Simulation summary

- rutile TiO2 (P4_2/mnm, no. 136), Rh_Ti: DD-RSH-CAM (remark: a charge may not be stable; less sure for a partly filled d or f shell) transition level above valence band (0/-1) 1.41 eV, transition level below conduction band (0/-1) 2.70 eV
- trigonal V2N (P-31m, no. 162), F_i, at 1 bar F2, assuming no compound formation: RPBE on rescaled r2SCAN geometries (remark: not checked against measurements) log10 of the solubility in F atoms per host atom (100 °C) -7.1, log10 of the solubility in F atoms per host atom (400 °C) -6.2, log10 of the solubility in F atoms per host atom (800 °C) -5.7
- decomposition of SiI2OH* to SiI2* + OH* on the Si-terminated (10-11) facet of hexagonal-phase MoSi2: harmonic transition-state theory on rev-vdW-DF2 (remark: this method missed its lab check on barriers) log10 of the forward rate constant in s⁻¹ (200 °C) 11.7, log10 of the forward rate constant in s⁻¹ (300 °C) 12.0, log10 of the forward rate constant in s⁻¹ (400 °C) 12.1
- defect complex of N_O and H near the interface of amorphous Al2O3 on amorphous InGa3Zn2O8, 0.2 Å into the a-InGa3Zn2O8 from interface 1: DFT-HSE06 (remark: one site in one model; a nearby site is lower; a lower state of another sort isn't counted; includes a wider rearrangement of the stack; the passivant doesn't stay bonded at the defect; its depth differs with its charge; not checked against measurements) binding energy (positive if bound) relative to a free H atom (charge +3 before and after) 3.68 eV